Relaxed structures from a DFT study of B on Ga's site at the Ga core of the 30° Shockley partial in GaSb (F-43m)

They can include metastable forms and reference structures, such as a clean host or a free molecule. Learned potentials proposed many of the starting structures, and made any amorphous part.

Carriers that the clean core traps (288 Ga and 288 Sb atoms, charge -2), relaxed in r2SCAN:
576
Lattice="23.1983 -21.2788 1.0439 21.9976 21.2788 -0.9209 0 0 17.3492" pbc="T T T"
Sb 13.519 10.182 -0.389
Ga 31.074 11.067 -0.311
Sb 18.606 6.635 -0.189
Sb 26.13 6.623 -0.161
Ga 21.114 7.511 -0.155
Ga 28.624 7.504 -0.221
Sb 21.088 10.167 -0.17
Sb 28.592 10.156 -0.225
Ga 23.592 11.047 -0.166
Ga 16.043 11.056 -0.243
Sb 16.073 13.721 -0.218
Ga 26.093 14.589 -0.163
Sb 23.712 3.083 -0.069
Ga 18.674 3.981 -0.109
Ga 26.203 3.971 -0.101
Sb 23.594 13.703 -0.131
Ga 18.594 14.599 -0.141
Sb 26.121 17.244 -0.083
Sb 18.661 17.256 -0.052
Ga 21.181 18.155 -0.025
Sb 21.343 -0.452 0.081
Ga 16.461 0.449 0.074
Ga 23.831 0.43 0.057
Sb 14.019 -0.485 0.173
Ga 14.04 -3.144 0.321
Ga 29.067 -3.097 0.26
Sb 34.231 -3.875 0.429
Ga 11.61 -6.823 0.506
Ga 34.212 -6.56 0.534
Sb 11.627 -4.211 0.516
Sb 9.079 -7.582 0.642
Ga 6.609 -3.131 0.775
Ga 36.773 -3.037 0.935
Sb 6.647 -0.457 0.934
Ga 4.211 0.478 1.04
Sb 44.595 -0.459 1.174
Ga 42.12 0.447 1.239
Sb 4.557 3.118 1.281
Ga 7.113 3.983 1.349
Sb 36.937 -0.389 1.402
Sb 7.179 6.645 1.464
Ga 37.313 4.057 1.617
Sb 37.353 6.696 1.655
Ga 9.717 7.502 1.684
Sb 12.366 3.039 1.841
Sb 34.829 3.221 1.822
Ga 32.36 7.565 1.798
Sb 32.341 10.203 1.828
Ga 12.257 11.101 1.753
Sb 14.811 6.633 1.869
Sb 29.887 6.636 1.937
Sb 17.313 10.176 1.939
Sb 10.365 -0.671 2.016
Ga 14.866 3.972 1.974
Ga 29.949 3.98 2.003
Sb 22.375 6.624 2.022
Ga 17.327 7.516 1.965
Ga 24.875 7.504 2.011
Sb 24.843 10.157 1.998
Ga 27.34 11.038 1.953
Ga 19.827 11.054 1.997
Sb 19.842 13.712 2.03
Sb 27.333 13.688 1.985
Ga 22.351 14.597 2.049
Sb 32.521 -0.434 2.123
Sb 19.947 3.09 2.081
Sb 27.466 3.088 2.068
Ga 22.446 3.97 2.089
Sb 22.403 17.254 2.137
Ga 24.908 18.152 2.114
Sb 25.134 -0.456 2.214
Ga 27.626 0.434 2.167
Ga 22.758 -17.267 2.333
Sb 17.613 -0.45 2.302
Ga 12.738 0.439 2.291
Ga 20.1 0.442 2.252
Sb 20.257 -18.167 2.371
Sb 22.831 -14.612 2.419
Ga 25.343 -13.727 2.429
Ga 22.833 -6.642 2.437
Sb 22.773 -3.989 2.372
Ga 17.755 -3.103 2.404
Ga 25.275 -3.108 2.374
Ga 17.847 -13.708 2.49
Sb 17.853 -11.06 2.519
Sb 25.369 -11.07 2.462
Ga 20.351 -10.177 2.468
Ga 27.885 -10.189 2.509
Sb 20.33 -7.524 2.456
Sb 27.88 -7.529 2.486
Ga 15.316 -6.661 2.544
Sb 15.275 -4.01 2.496
Sb 30.355 -3.978 2.471
Ga 32.864 -3.051 2.528
Ga 30.395 -6.637 2.569
Ga 10.338 -3.258 2.624
Sb 32.943 -11.096 2.674
Ga 12.849 -10.218 2.661
Sb 12.835 -7.577 2.698
Sb 35.48 -7.498 2.736
Ga 34.811 0.707 2.656
Ga 7.826 -6.714 2.829
Sb 7.843 -4.073 2.889
Ga 38.012 -6.651 2.983
Ga 8.102 0.456 2.993
Sb 38.069 -3.99 3.075
Ga 40.614 -3.125 3.171
Sb 3.048 -0.46 3.214
Ga 0.574 0.454 3.279
Sb 40.89 -0.469 3.393
Ga 38.424 0.397 3.498
Sb 8.424 3.072 3.503
Sb 38.535 3.087 3.727
Ga 36.11 7.561 3.844
Ga 10.993 3.881 3.937
Sb 10.993 6.573 3.883
Sb 13.519 10.181 3.949
Ga 33.625 4.171 3.984
Sb 33.589 6.779 3.979
Ga 13.511 7.502 4.011
Ga 31.093 11.055 4.023
Ga 28.634 7.518 4.112
Sb 28.598 10.168 4.111
Ga 16.04 11.063 4.096
Sb 16.063 13.73 4.124
Sb 16.155 3.09 4.185
Sb 31.209 3.092 4.155
Ga 18.667 3.972 4.232
Ga 26.207 3.969 4.234
Sb 18.599 6.629 4.15
Sb 26.142 6.624 4.174
Ga 21.108 7.508 4.184
Sb 21.088 10.166 4.166
Ga 23.593 11.049 4.171
Sb 23.605 13.707 4.204
Ga 18.585 14.599 4.203
Ga 26.108 14.595 4.173
Ga 31.278 0.41 4.304
Sb 23.718 3.085 4.265
Sb 18.642 17.257 4.3
Sb 26.158 17.254 4.25
Ga 21.159 18.153 4.321
Sb 21.398 -0.452 4.405
Sb 28.808 -0.455 4.39
Ga 16.295 0.446 4.442
Ga 23.883 0.435 4.379
Sb 23.989 -18.163 4.493
Ga 26.511 -17.266 4.504
Ga 21.512 -3.104 4.533
Ga 19.016 -17.272 4.56
Sb 19.081 -14.614 4.638
Sb 26.593 -14.609 4.599
Ga 21.581 -13.725 4.598
Sb 21.599 -11.068 4.632
Ga 24.106 -10.185 4.628
Sb 24.09 -7.529 4.614
Ga 26.602 -6.652 4.641
Ga 19.077 -6.644 4.628
Sb 19.02 -3.993 4.568
Sb 26.546 -3.997 4.565
Ga 29.052 -3.1 4.605
Sb 13.798 -0.482 4.565
Ga 29.119 -13.729 4.668
Sb 29.158 -11.064 4.69
Ga 16.605 -10.181 4.701
Sb 16.584 -7.534 4.696
Ga 14.013 -3.126 4.662
Sb 14.119 -11.085 4.795
Ga 31.684 -10.178 4.818
Sb 31.701 -7.5 4.76
Sb 34.25 -3.877 4.762
Ga 11.547 -6.649 4.853
Ga 34.221 -6.562 4.867
Sb 11.524 -3.981 4.869
Sb 9.073 -7.577 4.979
Ga 6.668 -3.143 5.104
Sb 6.914 -0.479 5.21
Ga 34.901 0.7 5.17
Ga 36.817 -3.08 5.251
Ga 4.414 0.453 5.331
Sb 44.508 -0.458 5.547
Ga 42.031 0.449 5.627
Sb 4.584 3.109 5.609
Sb 37.187 -0.46 5.685
Ga 7.127 3.976 5.67
Sb 7.19 6.642 5.79
Ga 37.342 4.062 5.913
Sb 37.363 6.699 5.989
Ga 9.724 7.5 6.016
Sb 34.874 3.199 6.071
Ga 12.256 11.101 6.09
Sb 12.327 3.023 6.194
Sb 14.799 6.62 6.211
Ga 32.353 7.575 6.183
Sb 32.339 10.211 6.187
Ga 14.844 3.953 6.32
Ga 29.939 3.985 6.303
Sb 29.88 6.64 6.276
Ga 17.318 7.508 6.303
Ga 24.877 7.502 6.342
Sb 17.311 10.17 6.272
Sb 24.842 10.155 6.334
Ga 19.826 11.049 6.333
Ga 27.339 11.033 6.293
Sb 27.326 13.682 6.33
Sb 32.748 -0.377 6.403
Sb 19.954 3.09 6.416
Sb 27.459 3.088 6.41
Ga 22.451 3.97 6.425
Sb 22.377 6.624 6.356
Sb 19.847 13.707 6.363
Ga 22.356 14.596 6.381
Ga 24.919 18.158 6.437
Ga 20.126 0.441 6.548
Sb 22.413 17.253 6.463
Sb 17.646 -0.456 6.572
Sb 25.1 -0.459 6.581
Ga 27.578 0.434 6.552
Sb 20.241 -18.165 6.715
Ga 22.748 -17.266 6.675
Sb 22.769 -3.991 6.715
Ga 17.758 -3.107 6.728
Ga 25.269 -3.11 6.715
Sb 22.825 -14.61 6.759
Ga 17.854 -13.704 6.822
Ga 25.337 -13.719 6.768
Sb 25.37 -11.062 6.799
Ga 20.352 -10.176 6.808
Ga 27.888 -10.181 6.848
Sb 20.328 -7.524 6.8
Sb 27.89 -7.519 6.822
Ga 22.83 -6.644 6.78
Sb 15.279 -4.015 6.815
Sb 30.379 -3.956 6.801
Ga 32.894 -3.013 6.85
Ga 12.577 0.429 6.788
Sb 17.855 -11.057 6.859
Ga 15.322 -6.665 6.869
Ga 30.409 -6.621 6.901
Sb 32.945 -11.099 7.011
Ga 12.849 -10.222 6.963
Sb 12.839 -7.583 6.963
Sb 35.475 -7.498 7.079
Ga 10.306 -3.252 7.147
Ga 7.819 -6.724 7.172
Ga 38.003 -6.647 7.335
Sb 7.818 -4.086 7.261
Sb 38.048 -3.984 7.443
Ga 40.589 -3.114 7.523
Sb 3.104 -0.452 7.474
Ga 7.932 0.479 7.499
Ga 0.628 0.456 7.556
Sb 10.29 -0.664 7.763
Sb 40.767 -0.45 7.79
Ga 38.281 0.486 7.938
Sb 8.386 3.089 7.858
Sb 38.507 3.144 8.08
Sb 10.985 6.578 8.226
Ga 36.108 7.568 8.179
Ga 10.972 3.889 8.287
Ga 33.642 4.009 8.295
Sb 33.625 6.666 8.304
Ga 13.505 7.503 8.35
Sb 13.519 10.182 8.285
Sb 28.592 10.156 8.45
Ga 16.043 11.056 8.431
Ga 31.074 11.067 8.363
Sb 16.174 3.086 8.518
Sb 31.176 3.122 8.481
Sb 18.606 6.636 8.486
Sb 26.13 6.623 8.514
Ga 21.114 7.511 8.52
Ga 28.624 7.504 8.453
Sb 21.088 10.167 8.504
Ga 23.592 11.047 8.509
Sb 16.073 13.72 8.456
Sb 23.594 13.703 8.544
Ga 18.594 14.598 8.533
Ga 26.093 14.589 8.512
Ga 31.411 0.479 8.551
Sb 23.712 3.083 8.606
Ga 18.674 3.981 8.565
Ga 26.203 3.971 8.573
Sb 26.121 17.244 8.592
Sb 18.661 17.256 8.623
Sb 28.918 -0.446 8.687
Ga 16.461 0.449 8.749
Ga 23.832 0.43 8.732
Ga 21.181 18.155 8.65
Sb 24.001 -18.162 8.821
Ga 26.522 -17.266 8.83
Sb 14.019 -0.485 8.848
Sb 21.343 -0.452 8.755
Ga 19.013 -17.267 8.906
Sb 26.598 -14.609 8.927
Ga 21.579 -13.724 8.938
Sb 19.005 -3.989 8.908
Sb 26.557 -3.987 8.899
Ga 21.499 -3.104 8.872
Ga 29.068 -3.097 8.935
Sb 19.077 -14.61 8.979
Ga 29.126 -13.738 8.999
Sb 21.603 -11.067 8.97
Sb 29.159 -11.07 9.025
Ga 16.594 -10.185 9.039
Ga 24.11 -10.183 8.967
Sb 16.568 -7.535 9.037
Sb 24.099 -7.526 8.951
Ga 19.062 -6.642 8.968
Ga 26.61 -6.644 8.976
Ga 14.04 -3.144 8.995
Sb 14.095 -11.063 9.132
Sb 31.695 -7.5 9.099
Sb 34.231 -3.875 9.104
Ga 31.682 -10.179 9.154
Ga 11.61 -6.823 9.18
Ga 34.213 -6.56 9.208
Sb 11.627 -4.211 9.19
Sb 9.079 -7.582 9.316
Ga 6.609 -3.131 9.45
Ga 36.774 -3.037 9.61
Sb 6.647 -0.457 9.608
Ga 4.211 0.478 9.715
Sb 44.596 -0.459 9.849
Ga 42.121 0.447 9.914
Sb 4.557 3.118 9.956
Ga 7.112 3.983 10.024
Sb 36.938 -0.389 10.077
Sb 7.179 6.645 10.139
Ga 37.314 4.058 10.291
Sb 37.353 6.696 10.33
Ga 9.717 7.502 10.358
Ga 12.257 11.1 10.427
Sb 12.366 3.039 10.516
Sb 34.83 3.222 10.498
Sb 14.811 6.633 10.543
Ga 32.36 7.566 10.472
Sb 32.341 10.204 10.502
Ga 14.865 3.972 10.648
Sb 29.887 6.636 10.611
Ga 17.327 7.516 10.64
Sb 17.313 10.176 10.613
Ga 27.34 11.038 10.628
Sb 10.365 -0.671 10.691
Sb 27.466 3.088 10.743
Ga 29.948 3.981 10.678
Sb 22.375 6.624 10.697
Ga 24.875 7.504 10.685
Sb 24.843 10.158 10.673
Ga 19.826 11.054 10.671
Sb 19.842 13.712 10.705
Sb 27.333 13.688 10.66
Ga 22.351 14.597 10.724
Sb 32.523 -0.435 10.801
Ga 27.626 0.434 10.842
Sb 19.947 3.09 10.756
Ga 22.446 3.97 10.763
Sb 22.403 17.254 10.812
Ga 24.908 18.152 10.789
Sb 25.135 -0.456 10.889
Ga 20.1 0.442 10.927
Sb 20.257 -18.167 11.046
Ga 22.759 -17.267 11.008
Sb 22.773 -3.989 11.046
Ga 25.275 -3.108 11.049
Sb 17.614 -0.45 10.976
Ga 12.738 0.439 10.965
Sb 22.831 -14.612 11.093
Ga 25.343 -13.727 11.103
Sb 25.369 -11.07 11.136
Ga 20.352 -10.177 11.142
Sb 20.331 -7.524 11.131
Ga 22.833 -6.642 11.112
Sb 30.355 -3.978 11.146
Ga 17.755 -3.102 11.079
Ga 17.847 -13.707 11.165
Sb 17.853 -11.059 11.194
Ga 27.885 -10.19 11.184
Sb 27.88 -7.53 11.16
Ga 15.316 -6.661 11.218
Ga 30.395 -6.638 11.243
Sb 15.275 -4.01 11.17
Ga 32.864 -3.052 11.203
Sb 32.943 -11.097 11.348
Ga 12.848 -10.218 11.336
Ga 10.338 -3.258 11.298
Ga 34.812 0.708 11.331
Sb 12.835 -7.577 11.372
Sb 35.48 -7.499 11.411
Ga 7.826 -6.714 11.503
Sb 7.843 -4.072 11.563
Ga 38.012 -6.651 11.658
Sb 38.069 -3.99 11.749
Ga 8.102 0.456 11.668
Ga 40.615 -3.125 11.846
Sb 3.048 -0.46 11.889
Ga 0.574 0.454 11.954
Sb 40.89 -0.469 12.068
Ga 38.424 0.398 12.172
Sb 8.424 3.072 12.178
Sb 38.535 3.088 12.402
Ga 36.11 7.563 12.519
Ga 10.993 3.881 12.611
Sb 10.993 6.573 12.558
Sb 13.519 10.181 12.624
Ga 33.624 4.174 12.658
Sb 33.589 6.78 12.653
Ga 13.511 7.501 12.686
Ga 31.093 11.055 12.698
Sb 31.209 3.093 12.829
Sb 18.599 6.629 12.825
Sb 26.142 6.624 12.849
Ga 28.634 7.518 12.787
Sb 21.088 10.166 12.841
Sb 28.598 10.168 12.785
Ga 23.593 11.049 12.846
Ga 16.04 11.063 12.771
Sb 16.063 13.73 12.799
Ga 26.108 14.595 12.847
Sb 16.155 3.09 12.859
Sb 23.717 3.086 12.94
Ga 18.667 3.972 12.907
Ga 26.206 3.969 12.908
Ga 21.108 7.508 12.858
Sb 23.605 13.707 12.879
Ga 18.585 14.6 12.878
Sb 26.158 17.254 12.925
Ga 31.278 0.412 12.979
Sb 18.641 17.257 12.975
Ga 21.159 18.153 12.996
Sb 21.398 -0.452 13.079
Sb 28.808 -0.455 13.064
Ga 16.295 0.446 13.117
Ga 23.883 0.435 13.053
Sb 23.989 -18.163 13.168
Ga 19.017 -17.271 13.235
Ga 26.511 -17.266 13.179
Sb 19.02 -3.993 13.242
Sb 26.545 -3.997 13.239
Ga 21.512 -3.104 13.207
Sb 13.798 -0.482 13.24
Sb 19.081 -14.614 13.313
Sb 26.593 -14.609 13.274
Ga 21.581 -13.724 13.272
Ga 29.119 -13.729 13.342
Sb 21.599 -11.068 13.307
Ga 24.106 -10.185 13.303
Sb 24.09 -7.529 13.289
Ga 26.602 -6.652 13.315
Ga 19.077 -6.644 13.303
Ga 14.013 -3.126 13.337
Ga 29.051 -3.1 13.28
Sb 29.157 -11.064 13.364
Ga 16.605 -10.181 13.375
Sb 16.584 -7.534 13.37
Sb 31.7 -7.501 13.435
Sb 34.25 -3.878 13.438
Sb 14.119 -11.084 13.469
Ga 31.684 -10.178 13.492
Ga 11.547 -6.649 13.528
Ga 34.221 -6.563 13.542
Sb 11.524 -3.981 13.543
Sb 9.073 -7.577 13.654
Ga 6.668 -3.143 13.779
Ga 34.9 0.701 13.843
Ga 36.816 -3.081 13.925
Sb 6.914 -0.479 13.884
Ga 4.415 0.453 14.006
Sb 44.508 -0.458 14.222
Ga 42.03 0.449 14.302
Sb 4.584 3.109 14.283
Ga 7.127 3.976 14.345
Sb 37.186 -0.46 14.358
Sb 7.19 6.642 14.465
Ga 37.341 4.064 14.587
Sb 34.873 3.2 14.745
Sb 37.363 6.7 14.663
Ga 9.724 7.5 14.69
Ga 12.256 11.101 14.765
Sb 12.327 3.023 14.869
Sb 14.799 6.62 14.886
Ga 32.352 7.576 14.857
Sb 17.311 10.17 14.947
Sb 32.339 10.212 14.862
Ga 14.844 3.953 14.995
Ga 29.938 3.986 14.977
Sb 22.377 6.624 15.031
Sb 29.88 6.64 14.95
Ga 17.318 7.508 14.978
Ga 24.877 7.502 15.017
Sb 24.842 10.155 15.009
Ga 19.826 11.048 15.007
Ga 27.339 11.033 14.968
Sb 19.847 13.707 15.038
Sb 27.327 13.682 15.004
Sb 32.747 -0.377 15.077
Sb 19.953 3.09 15.091
Sb 27.458 3.088 15.084
Ga 22.451 3.97 15.1
Ga 22.356 14.596 15.056
Sb 22.413 17.253 15.138
Ga 24.919 18.158 15.112
Sb 17.646 -0.456 15.247
Ga 20.126 0.441 15.223
Ga 27.577 0.434 15.226
Ga 22.748 -17.266 15.35
Sb 25.099 -0.459 15.256
Sb 20.24 -18.165 15.389
Sb 22.825 -14.61 15.433
Ga 25.336 -13.719 15.443
Sb 22.769 -3.991 15.389
Ga 17.758 -3.107 15.402
Ga 25.269 -3.11 15.39
Ga 17.854 -13.704 15.497
Sb 17.855 -11.056 15.534
Sb 25.37 -11.062 15.473
Ga 20.353 -10.175 15.483
Ga 27.888 -10.181 15.523
Sb 20.328 -7.523 15.475
Sb 27.89 -7.519 15.496
Ga 15.322 -6.665 15.544
Ga 22.83 -6.644 15.454
Sb 15.279 -4.015 15.49
Sb 30.379 -3.956 15.476
Ga 32.893 -3.012 15.524
Ga 12.577 0.429 15.463
Ga 12.849 -10.221 15.637
Sb 12.839 -7.582 15.637
Ga 30.409 -6.621 15.576
Sb 32.945 -11.099 15.686
Sb 35.474 -7.499 15.753
Ga 7.819 -6.724 15.847
Ga 10.306 -3.252 15.822
Sb 7.818 -4.086 15.936
Ga 38.003 -6.647 16.01
Sb 38.048 -3.984 16.117
Sb 3.104 -0.452 16.148
Ga 40.588 -3.114 16.197
Ga 0.628 0.456 16.231
Ga 7.932 0.479 16.173
Sb 10.29 -0.663 16.438
Sb 40.765 -0.449 16.465
Sb 8.386 3.09 16.532
Ga 38.278 0.486 16.611
Sb 38.506 3.144 16.754
Sb 10.985 6.578 16.9
Ga 36.108 7.568 16.854
Ga 10.972 3.889 16.961
Ga 33.641 4.009 16.968
Sb 33.625 6.666 16.978
Ga 13.505 7.503 17.024
Ga 31.408 0.48 17.223
Sb 16.174 3.086 17.193
Sb 31.176 3.122 17.154
Sb 28.916 -0.446 17.361
Sb 24.001 -18.162 17.496
Ga 26.522 -17.266 17.505
Ga 21.499 -3.104 17.547
Ga 19.012 -17.267 17.581
Sb 26.598 -14.609 17.602
Ga 21.579 -13.724 17.613
Sb 21.603 -11.067 17.645
Ga 24.11 -10.183 17.642
Sb 24.099 -7.526 17.625
Ga 19.062 -6.642 17.643
Sb 19.005 -3.989 17.583
Sb 26.557 -3.987 17.573
Sb 19.077 -14.61 17.654
Ga 29.126 -13.738 17.673
Sb 29.158 -11.07 17.7
Ga 16.594 -10.185 17.713
Sb 16.568 -7.535 17.712
Ga 26.61 -6.645 17.65
Sb 14.095 -11.063 17.807
Ga 31.682 -10.179 17.828
Sb 31.694 -7.5 17.774
